{"compound": "hydroxylated m-ZrO2(-111) slab with 4.5 bridge-bonded OH per nm² of surface", "system": "surface Zr atom (bonded to 7 O; 1.6 Å below the adsorbate-free surface's top heavy atom) beside reacted HCOOH (split into CHO2 (on Zr) and H (on O)), adsorbate coverage of 0.75 per nm²", "method": "PBEsol ΔSCF on r²SCAN+rVV10 geometries", "remark": "its lab check passed, but had no case like this; other products may be lower; less sure for a transition metal in a compound", "Zr 3d5/2 binding energy shift relative to the substrate peak [eV]": -0.20}